Computed values

compound  symmetry  system  functional  remark  site spin magnetisation (Voronoi-cell integration) [electrons]
diamond cubic Si  Fd-3m  Zn on Si's site next to interstitial Cu, charge +1, spin 1, about C3v symmetry, nucleus: Cu with 1 Zn at 2.34 Å and 6 Si at 2.55 to 2.58 Å, part of the defect, 2.58 Å from the atom with the most spin  DD-PBE0 on HSE06 geometries  the ground state is unsure; probably depends on the cell's size  0.089